YAlS3 (Ama2, orthorhombic) was studied in TASK, where its computed direct–fundamental bandgap difference (TASK) equals 0.02 eV.